Simulation summary

[PBEsol] Al2GaInN4 [Pm, monoclinic] (remark: doubtful: it includes the strain energy of another functional's geometry): enthalpy of mixing ΔH_mix from the Pmn21 end members InAlN2 and GaAlN2 = 20.23 meV atom⁻¹